Computed values

Ta6CoC3S6 (C2/m); DFT-r2SCAN; density of states within about 0.4 eV of the Fermi level 0.275 states/eV per atom; spin polarisation near the Fermi level -9.59 %; largest spin moment on one atom 1.788 μB
Y6Al2N (Fm-3m), neutral H interstitial, 36-atom cell; DFT-PBEsol; density of states within about 0.4 eV of the Fermi level 0.742 states/eV per atom
Hf2NiAsP (P6_3/mmc), silver at the nickel position, 1/6 substitution; DFT-HSE06; density of states within about 0.4 eV of the Fermi level 0.226 states/eV per atom
Ba2TaAs3 (Cmcm), neutral copper interstitial defect, 24-atom host supercell; r2SCAN+D3(BJ)-ATM; density of states within about 0.4 eV of the Fermi level 0.238 states/eV per atom
Sc6As3PS2 (C2/m), neutral phosphorus antisite on the arsenic site (site 1 of 2), 36-atom host supercell; DFT-PBEsol; density of states within about 0.4 eV of the Fermi level 0.298 states/eV per atom
TaRu5 (C2/c); r2SCAN+SOC; density of states within about 0.4 eV of the Fermi level 0.949 states/eV per atom
Ni3GeSi2 (P2_1/m), neutral germanium vacancy, 24-atom host supercell; DFT-HSE06; density of states within about 0.4 eV of the Fermi level 0.189 states/eV per atom
SrRuP (P4/nmm), neutral ruthenium interstitial, 24-atom host supercell; r2SCAN+rVV10; density of states within about 0.4 eV of the Fermi level 0.501 states/eV per atom